Task: estimate the DFT-PBEsol result for Mg3O8V2 (space group Cmce, #64) ((100) plane strained biaxially by +0.5%).
Answer: lowest zone-centre optic mode frequency (negative when imaginary) 136.8 cm⁻¹, average electronic part of the relative permittivity 3.791 and orientationally averaged refractive index in the long-wavelength limit 1.947

Task: estimate the HISS result for AlFe4Si2V (space group R-3m, #166) ((10-10) plane strained biaxially by -2.25%).
Answer: calculated band gap 1.69 eV